Task: estimate the r2SCAN+rVV10 with HSE06 band edges result for an erbium-on-magnesium antisite in MgEr$_2$Se$_4$ spinel (remark: 4f levels left out).
Answer: (+/0) level relative to the valence band maximum 2.15 eV and (+/0) level's depth below the conduction band minimum 0.03 eV

Q: What does HSE give for aluminum at the zinc position in Zn$_2$CdTe$_3$ in Cc, no. 9 (4a position with (x, y, z) = (0.0, 0.42, 0.0))?
A: The (+/0) level relative to the valence band maximum is 2.00 eV and the (+/0) level's depth below the conduction band minimum is 0.01 eV.